DFT results

## orthorhombic BaAg2SiTe4 [I222]
r2SCAN+rVV10 results
Si–Te nearest-neighbor distance: 2.52 Å
Ag–Te nearest-neighbor distance: 2.74 Å
Ba–Te nearest-neighbor distance: 3.59 Å

## monoclinic Sc2Hf2C3 [C2/m]
DFT (r2SCAN) results
Hf–C nearest-neighbor distance: 2.24 Å
Sc–C nearest-neighbor distance: 2.28 Å

## tetragonal Mg3ZrRh4 [P4/mmm]
DFT (r2SCAN) results
Mg–Rh nearest-neighbor distance: 2.71 Å
Zr–Rh nearest-neighbor distance: 2.72 Å

## orthorhombic Ba7Au2In2 [Cmmm]
DFT (r2SCAN) results
first-neighbor distance r(In–In): 2.87 Å
Ba–Au nearest-neighbor distance: 3.21 Å

## monoclinic Rb4PdPtAs2 [C2/m]
r2SCAN+rVV10 results
Pt–As nearest-neighbor distance: 2.41 Å
Pd–As nearest-neighbor distance: 2.46 Å
Rb–As nearest-neighbor distance: 3.47 Å

## Nb2W [I4/mmm]
DFT (r2SCAN) results
Nb–W nearest-neighbor distance: 2.79 Å

## monoclinic Ce8CoS17 [C2/m]
DFT (r2SCAN) results
Co–S nearest-neighbor distance: 2.25 Å
Ce–S nearest-neighbor distance: 2.75 Å

## cubic CrFe3 [Pm-3n]
DFT (r2SCAN) results
first-neighbor distance r(Fe–Fe): 2.30 Å
Cr–Fe nearest-neighbor distance: 2.57 Å